crystal	system	functional	remark	result
clean adatom-covered Si(111)-(2×2) surface	reaction GeH3SiH3(g) → GeH3* + SiH3* (dissociative adsorption; GeH3 goes to the Si adatom and SiH3 to the Si rest atom) at an adatom and the nearest rest atom (bare Si and bare Si), cell cross-section 1.54 nm² parallel to the surface	rev-vdW-DF2//r2SCAN+rVV10	r2SCAN+rVV10 missed its lab check on barriers	activation barrier from the adsorbed state 0.47 eV; apparent barrier referenced to separated reactants 0.07 eV; energy barrier of the reverse step 2.05 eV; maximum uphill energy along the reaction pathway, from any state to any later one 0.47 eV
(100)-oriented Si0.5Ge0.5 with a 2×1 surface whose dimer atoms each carry one H	etch step Cl2(g) → Cl (on a further Si) + Cl (on the site's neighbour Si), with the surface's Si-Si parted, and Si-H formed (the first reaction of Cl2 near the Si-Si back bond of (*GeH)(*Si)2SiH), near the site: one Si that starts bonded to Si at 2.35, Ge at 2.38, Ge at 2.40 and Ge at 2.41 Å, 1.22 nm² cell	HSE06-D3(BJ)//r2SCAN+rVV10	r2SCAN+rVV10 missed its lab check on barriers; another bond may react more easily; its electronic state is in doubt; one random arrangement of the alloy; the path was followed in a higher electronic state	energy barrier from the adsorbed reactants to the transition state 0.50 eV; ΔE‡ measured from the separated reactants 0.20 eV; backward barrier from a reaction intermediate 1.94 eV; largest energy rise from any state to a later one on the reaction profile (overall barrier) 0.50 eV
OH-terminated α-quartz SiO2(0001) (geminal silanols, 9.7 OH/nm²)	etch step (*O)2SiF2 + HCl(g) + NH3(g) → (*O)SiClF2 + *OH + NH3(g) (HCl breaking the Si-O back bond, with NH3 as the proton's relay), computational cell spanning 1.44 nm² in the surface plane	HSE06-D3(BJ)//r2SCAN+rVV10 with a CCSD(T) cluster correction	r2SCAN+rVV10 missed its lab check on barriers; a higher saddle may lie on the way; a proton is already shared or passed in the adsorbed state; the saddle covers only a later part of the step	energy barrier from the adsorbed reactants to the transition state 1.92 eV
amorphous Ta2O5 with 4.7 OH/nm²	reaction O-Ti(OiPr)3* + H2O → O-Ti(OH)(OiPr)2* + iPrOH (co-reactant's ligand exchange; following O-H* + Ti(OiPr)4 → O-Ti(OiPr)3* + iPrOH; the grafted Ti is bonded to two O and one OH of the surface), cell cross-section 1.27 nm² parallel to the surface	RPBE//r2SCAN+rVV10	r2SCAN+rVV10 missed its lab check on barriers; one patch of a glass that a learned potential made; the barrier may be largely the molecule's release from another site	activation barrier from the adsorbed state 0.40 eV; apparent barrier referenced to separated reactants 0.21 eV; backward barrier from the adsorbed products 0.05 eV
fluorinated α-Al2O3(0001), θ(F) = 10.2 nm⁻²	ligand transfer F* + Al(C2H5)3 → C2H5* + AlF(C2H5)2, which hands C2H5 to a top Al atom (originally bonded to 2 O and 2 F), simulation cell with a 1.37 nm² cross-section parallel to the surface	r2SCAN+rVV10	this method missed its lab check on barriers; a higher saddle may lie on the way; the starting site has a lower form	intrinsic activation energy (relative to the adsorbed reactant) 0.14 eV; energy of the TS referenced to the separated reactants -1.40 eV; backward barrier from the adsorbed product state 0.37 eV
diamond(111), with one H on each top C atom	etch step (*C)3CH + HF(g) → (*C)2CHF + *CH (HF breaking the C-C back bond), 0.88 nm² cell	HSE06-D3(BJ)//r2SCAN+rVV10 with a ωB97M-V cluster correction	r2SCAN+rVV10 missed its lab check on barriers	energy barrier from the adsorbed reactants to the transition state 5.76 eV; ΔE‡ measured from the separated reactants 5.66 eV; Ea (reverse) 0.61 eV
germanium (100)-(2×1) surface, dimer dangling bonds each saturated by one H	reaction Ge-H* + ZnEt2 → Ge-Et* + ZnHEt (ligand's swap with surface hydrogen), cell cross-section 1.28 nm² parallel to the surface	RPBE//r2SCAN+rVV10	not checked against measurements	activation barrier from the adsorbed state 1.41 eV; apparent barrier referenced to separated reactants 1.89 eV; backward barrier from the adsorbed products 1.62 eV; energetic span of the reaction path, desorption included (largest rise from any state to a later one) 1.89 eV
clean tantalum (110) surface	reaction BCl3 → BCl2* + Cl* (dissociative adsorption), cell cross-section 1.23 nm² parallel to the surface	RPBE//r2SCAN+rVV10	r2SCAN+rVV10 missed its lab check on barriers	activation barrier from the adsorbed state 0.12 eV; apparent barrier referenced to separated reactants -1.04 eV; energy barrier of the reverse step 1.25 eV